DFT results

EAM (force field) predicts that TiAg (space group P4/mmm) has an elastic constant C44 of 44.91 GPa, a Poisson's ratio (Hill average) of 0.381, a longitudinal speed of sound in a polycrystal of 4.575 km/s, a transverse speed of sound in a polycrystal of 2.009 km/s and an elastic Debye temperature of 259.1 K.

MACE-MPA-0 (machine-learned potential) gives Re3PtS4Te4 (space group R3m) an elastic constant C44 of 13.27 GPa, a Poisson's ratio (Hill average) of 0.308, a longitudinal speed of sound in a polycrystal of 2.903 km/s, a transverse speed of sound in a polycrystal of 1.528 km/s and an elastic Debye temperature of 178.3 K.

PET-OMat-S (machine-learned potential) predicts that NbCo4Al5 (space group P4/mmm) has an elastic constant C44 of 130.0 GPa, a Poisson's ratio (Hill average) of 0.251, a longitudinal speed of sound in a polycrystal of 7.014 km/s, a transverse speed of sound in a polycrystal of 4.044 km/s and an elastic Debye temperature of 574.1 K.

PET-MAD-S 1.6 (machine-learned potential) predicts that Sr3Ag2Zn2As4 (space group P-3m1) has an elastic constant C44 of 26.06 GPa, a Poisson's ratio (Hill average) of 0.256, a longitudinal speed of sound in a polycrystal of 4.124 km/s, a transverse speed of sound in a polycrystal of 2.361 km/s and an elastic Debye temperature of 270.7 K.